Computed values

| formula | case | functional | remark | result |
|---|---|---|---|---|
| a free-standing (111) film of 8 cation layers cut from polar orthorhombic (Pca21) Hf0.5Zr0.5O2 | polar axis c, Hf and Zr in alternate planes, with 4 × (O replaced by 2 F) on each face per 45 Å² cell | one-shot HSE06 on r2SCAN+rVV10 orbitals and geometries | not checked against measurements; the k-mesh can miss a band edge | ionisation energy EI on the P+ side 8.07 eV; ionization potential (IP) of the negative polar face 10.89 eV; EA (positive polar face) 3.88 eV; electron affinity of the negative polar surface 6.69 eV; calculated band gap (counting any surface states) 4.19 eV |
| free-standing (-111) slab of monoclinic (P21/c) ZrO2 with 3 cation layers | before adsorption | one-shot HSE06 on r2SCAN+rVV10 orbitals and geometries | not checked against measurements; the k-mesh can miss a band edge | ionization energy averaged over both surfaces 7.59 eV; electron affinity averaged over both surfaces 2.29 eV; calculated band gap (counting any surface states) 5.30 eV |
| free-standing (-111) slab of monoclinic (P21/c) HfO2 with 5 cation layers | NH-for-O exchange at a coverage of 4 per 44 Å² on each surface | one-shot HSE06 on r2SCAN+rVV10 orbitals and geometries | this method missed its lab check; sensitive to the arrangement of H; the k-mesh can miss a band edge | ionisation energy from the bulk band edge (mean of both faces) 6.11 eV |